DFT results

Within HSE06 hybrid DFT, the (11-20) surface of SnSi3C4 in P3m1 (6.4 Å film) is found to have an IP of 5.71 eV. The (110) surface of RbNaHI in P4mm (12.3 Å film) was studied in PBE+D3(BJ), where its IP equals 4.69 eV. Within PBE+D3(BJ), a V$_{\mathrm{Mo}}^{0}$ center (next to 6 Se) in Mo$_{2}$SSe$_{3}$ in P3m1, trigonal (24-atom cell) is found to have a mean outward NN displacement Δr around the defect of -0.081 Å and a maximum host-atom displacement of 0.089 Å. MgZnCdHgSe$_{4}$ in Pm, monoclinic was studied in DFT-LDA, where its maximum zone-centre phonon frequency ω$_{max}$ of the modelled cell equals 308.1 cm⁻¹ and its alloy formation enthalpy from the Pmm2 parent compounds MgCd$_{2}$HgSe$_{4}$ and MgZn$_{2}$HgSe$_{4}$ equals 0.829 meV/atom. A Ge$_{\mathrm{Si}}^{0}$ center (6-fold site) in Ge$_{3}$Si$_{3}$N$_{8}$ in R-3m, rhombohedral (28-atom cell) was studied in PBE0@PBE, where its computed widest gap in the density of states around E$_{F}$ equals 3.574 eV and its computed energy gap between occupied and unoccupied states equals 3.574 eV. Within PBE+D3(BJ), a V$_{\mathrm{Se}}^{0}$ center (next to 3 Mo) in WMoSe$_{4}$ (tungsten molybdenum selenide) in P-6m2, hexagonal (under -1.2% of biaxial strain in the (0001) plane, 24-atom cell, from the pure elements) is found to have a defect formation energy of 3.02 eV. Within RPBE, a pyrite-type PtBi$_{2}$(001) slab in Pa-3, cubic (10.1 Å film) is found to have a computed band-gap energy of 0.00 eV. Experiment gives bulk PtBi2 (β, Pa-3) a band gap of 0 eV (a metal, no gap). A Ge$_{\mathrm{Si}}$ center (next to 2 Si, 4 Ti and 3 Zr) in ZrTiSi$_{2}$ (zirconium titanium silicide) in Pmn2$_{1}$, orthorhombic (25% Ge) was studied in DFT (PBE), where its density of states within about 0.4 eV of the Fermi energy equals 0.369 states/eV per atom. an In$_{3}$NAs$_{2}$(100) slab in Imm2, orthorhombic (4.0 Å film) was studied in WC, where its IP equals 5.25 eV. Within DFT (PBE), 2H-WTe$_{2}$ is found to have a computed smallest valence-to-conduction band gap at the same k-point of 0.904 eV. Within PBE+D3(BJ), a free-standing 2D crystal of MoSeTe in R3m, rhombohedral (2 layers) (remark: doubtful) is found to have a harmonic average of the effective mass of holes over crystal directions of 1.570 m_0. Within DFT (PBEsol), an As$_{\mathrm{Te}}$ center in TaTeF$_{2}$ in P4/mmm, tetragonal (1 in 8) is found to have a density of states within about 0.4 eV of the Fermi energy of 0.504 states/eV per atom. TaNbB4 in Immm was studied in SevenNet-l3i5 (machine-learned potential), where its ΔH$_{f}$ equals -0.68 eV atom⁻¹. the Ti-Ta-Nb-Co compound TiTa$_{2}$NbCo$_{8}$ in P3m1, trigonal was studied in MACE-MPA-0 (machine-learned potential), where its elastic stiffness c44 equals 50.87 GPa and its isotropic Poisson ratio (VRH) equals 0.359. Within r2SCAN+D3(BJ), Li$_{4}$Mg$_{2}$SiGeO$_{8}$ in Pm, monoclinic is found to have a computed band-gap energy of 4.99 eV. A sheet of NbWS4 in Cm (1 layer) was studied in MACE-MPA-0 (machine-learned potential) (remark: doubtful: it includes the strain energy of another functional's geometry), where its ΔH$_{f}$ equals -0.93 eV atom⁻¹.